Calculated properties

bilayer-stepped 4H-SiC(0001):H surface, reaction SiH2(g) + H* → SiH3* (insertion in a surface bond) at a surface C atom at a step's edge, 2.62 nm² simulation cell by HSE06-D3(BJ)//r2SCAN+rVV10 (remark: not checked against measurements; a barrierless path may exist; a structure isn't fully relaxed) => apparent activation energy (TS relative to the separated reactants) 0.29 eV
glassy SiO_x at x = 1.5 (Si44O66 structural model), reaction Si-Si + HF → Si-F + H-Si of one molecule with one Si-Si bond, selected typical bond: 2.32 Å, target Si coordination: 3 O and 1 Si, leaving Si coordination: 2 O and 2 Si, angles to the bond at the leaving atom: 97°, 109°, 130° by rev-vdW-DF2 on r2SCAN+rVV10 geometries (remark: barely checked against measurements; the glass is a bond-switching model; other bonds change too; probably about 0.2 eV too low, to judge by coupled cluster on molecules; the highest of 2 saddles; leaves out any barrier to the bond's final parting; a higher saddle may lie on the way) => transition state energy E_TS (referenced to the free gas and pristine glass) 1.22 eV, E_act with respect to the molecule's most favorable state next to the bond 1.22 eV
phosphosilicate glass with one P to eight Si (modelled as Si32P4O74), reaction P-O + H2 → P-H + H-O of one molecule with one P-O bond, lowest found in a search over such bonds by PBE0-D3(BJ) on r2SCAN+rVV10 geometries (remark: barely checked against measurements; the glass is a bond-switching model; probably about 0.2 eV too low, to judge by coupled cluster on molecules; a higher saddle may lie on the way; the H passes by way of another atom) => transition state energy E_TS (referenced to the free gas and pristine glass) 2.03 eV
bare (0001) face of ruthenium, reaction Hf(MeCp)2Me(OMe) → C14H19HfO* + H* (by C-H scission; Hf(MeCp)2Me(OMe) = methoxo(methyl)bis(methylcyclopentadienyl)hafnium) at a full inhibitor layer of acetylacetone (enol) (bound by Hacac → C5H7O2* + ½ H2; 2.5 per nm²), less one molecule per cell,, 1.57 nm² periodic slab model by r2SCAN+rVV10 (remark: not checked against measurements) => apparent barrier (transition state vs. separated reactants) -0.22 eV, energy barrier with respect to the adsorbed state 1.07 eV, transition-state destabilization by the inhibitor (positive if raised), inhibited minus uninhibited surface at their respective best sites 2.10 eV, reaction energy with the products still adsorbed, referenced to the separated reactants -0.87 eV